DFT results

* Y₄Ba₃O₉ in No. 155: r2SCAN barium 5p occupation number per atom 5.9, occupied Ba 5p band centre relative to the VBM -10.90 eV, yttrium 4d occupation number per atom 1.3, occupied Y 4d band centre relative to the VBM -1.79 eV, oxygen 2p occupation number per atom 5.1, occupied O 2p band centre relative to the VBM -1.18 eV
* SnCr₃N in No. 115: r2SCAN average Bader charge of Cr 0.84 e, average Bader charge of Sn -0.80 e, average Bader charge of N -1.72 e
* ordered BaPd₃Sb₀.₅P₀.₅ in No. 166: r2SCAN average interband ε₂ between 800 and 2500 nm 20
* PuCaCs₂Cl₆ in No. 225: r²SCAN+rVV10 total magnetic moment per atom 0.60 μB/atom